DFT results

Q: What does RPBE//r2SCAN+rVV10 give for an inhibitor layer of ethanethiol (bound by EtSH → C2H5S* + ½ H2) on bare Cu(111) slab (cell footprint 1.48 nm²) (remark: r2SCAN+rVV10 missed its lab check on layers' densities and losses)?
A: The reaction energy per added molecule (from 0 to 0.7 per nm²) is -0.32 eV, the reaction energy per added molecule (from 0.7 to 1.3 per nm²) is -0.18 eV, the reaction energy per added molecule (from 1.3 to 2 per nm²) is -0.21 eV, the reaction energy per added molecule (from 2 to 2.7 per nm²) is -0.08 eV, the reaction energy per added molecule (from 2.7 to 3.4 per nm²) is -0.21 eV and the reaction energy per added molecule (from 3.4 to 4 per nm²) is -0.07 eV.

Q: What does r2SCAN+rVV10 give for an inhibitor layer of aniline (bound by aniline + OH* → C6H6N* + H2O) on amorphous SiO2 with 4.1 OH/nm² (cell footprint 1.45 nm²) (remark: this method missed its lab check on layers' densities and losses; one patch of a glass that a learned potential made; the full layer is unfavourable at 200 °C and 100 Pa; the slab has a lower form; this layer may not form)?
A: The reaction energy per added molecule (from 2.8 to 3.4 per nm²) is 0.31 eV and the reaction energy per added molecule (from 3.4 to 4.1 per nm²) is 0.77 eV.